Calculated properties

formula	space group	system	functional	remark	result
tetragonal BaWO4	-	-	DFT-r2SCAN	-	calculated lowest direct bandgap 5.165 eV
Ag2CuSnTe4	I-42m	-	DFT-PBEsol	without LO-TO splitting	highest Γ-point phonon frequency 186 1/cm
CaMg8Al4	C2/m, #12	neutral Mg_{i} center, 26-atom supercell, elemental reference states	DFT-r2SCAN	-	defect formation energy 2.00 eV
LaYS2	R-3m	neutral S vacancy, 28-atom cell, from the pure elements	optB88-vdW	doubtful: it includes the strain energy of another functional's geometry	defect formation energy 5.01 eV
HgSe	P42/mnm, #136	Li_{Hg} center, sublattice concentration 1/16	DFT-PBEsol	-	energy of substitution -0.81 eV
NbMo2Se6	-	ultrathin sheet	DFT-HSE06	-	calculated widest DOS gap near the Fermi level E_F 0.804 eV; calculated E_gap (HOMO-LUMO) 0.634 eV; maximum site-projected spin moment 0.449 Bohr magnetons
Ru3AuAl4	Pmmm, #47	Ge_{Al} center (next to 6 Al and 8 Ru), sublattice concentration 1/16	DFT-r2SCAN	-	a-axis lattice constant 3.086 Å; b lattice parameter 4.196 Å; c lattice constant 8.479 Å; average nearest-neighbor distance at the 14-coordinate dopant site 2.777 Å; ΔV/V (per-atom volumes) -0.082 %
RaGa2Br6	R3, #146	ultrathin sheet, 1L	r2SCAN+D3(BJ)+SOC	-	effective mass of electrons 1.12 m0
Ba2AgSbO6	I4/m, #87	-	DFT-HSE06	-	calculated band gap 2.07 eV
CoAl7	P2/m	Ga substituting for Al (site 2 of 5), 1 in 28	DFT (LDA)	-	electronic density of states near the Fermi level (within about 0.4 eV) 0.463 states/eV per atom
Sm2SbO2(101) surface	I4/mmm, #139	3.7 Å slab	MACE-MPA-0 (machine-learned potential)	-	E_surf 0.70 J m⁻²
Sr2Pd4Zn3Al	P-4m2	neutral Zn vacancy (4-fold site), 30-atom cell, from the pure elements	r2SCAN+rVV10	-	defect formation energy 1.33 eV
AgCu2	-	(11-20) film, about 8 Å thick ({211} on the underlying cubic axes), with Pt for the outermost Ag	DFT-r2SCAN	doubtful	vacuum work function 4.75 eV
Mg2PdAu4Zn	P4/mmm, #123	In_{Au} center, sublattice concentration 1/16	r2SCAN+rVV10+SOC	doubtful	electronic density of states near the Fermi level (within about 0.4 eV) 0.282 states/eV per atom
CaAlAsO	P63mc	(11-20) surface, 9.7 Å film	DFT-PBEsol	-	E_vac − E_VBM 4.73 eV
Co5Ag3	P2/m, #10	-	PBEsol+DMFT	-	maximum PM-phase persistent d-shell moment 1.338 Bohr magnetons; largest instantaneous d-shell magnetic moment 1.766 Bohr magnetons